Simulation summary

[r2SCAN] Ga4 Sc1 Zn1 (Immm, orthorhombic): reflectance (λ = 450 nm) = 71 %, reflectance (λ = 550 nm) = 69 %, reflectance (λ = 633 nm) = 67 %, reflectance (λ = 650 nm) = 68 %
[r2SCAN] Au2 In3 Mg3 (P-62m, hexagonal): reflectance (λ = 450 nm) = 83 %, reflectance (λ = 550 nm) = 83 %, reflectance (λ = 633 nm) = 85 %, reflectance (λ = 650 nm) = 85 %
[r2SCAN] Ce1 Co1 In5 (P4/mmm, tetragonal): reflectance (λ = 450 nm) = 57 %, reflectance (λ = 550 nm) = 60 %, reflectance (λ = 633 nm) = 60 %, reflectance (λ = 650 nm) = 60 %
[r2SCAN+rVV10] Sr4LaSe5 (I4/mmm): reflectance (λ = 450 nm) = 15 %, reflectance (λ = 550 nm) = 12 %, reflectance (λ = 633 nm) = 9 %, reflectance (λ = 650 nm) = 8 %
[r2SCAN] Al1 Zn1 (P4/nmm, tetragonal): reflectance (λ = 450 nm) = 86 %, reflectance (λ = 550 nm) = 81 %, reflectance (λ = 633 nm) = 74 %, reflectance (λ = 650 nm) = 74 %
[r2SCAN] HfAuIn2 (P4/mmm): reflectance (λ = 450 nm) = 55 %, reflectance (λ = 550 nm) = 57 %, reflectance (λ = 633 nm) = 57 %, reflectance (λ = 650 nm) = 57 %
[r2SCAN] Mg5Ag3In (P63/mcm): reflectance (λ = 450 nm) = 81 %, reflectance (λ = 550 nm) = 81 %, reflectance (λ = 633 nm) = 83 %, reflectance (λ = 650 nm) = 83 %
[r2SCAN] Ba4 F1 Sn2 (I4/mmm, tetragonal): reflectance (λ = 450 nm) = 32 %, reflectance (λ = 550 nm) = 34 %, reflectance (λ = 633 nm) = 39 %, reflectance (λ = 650 nm) = 39 %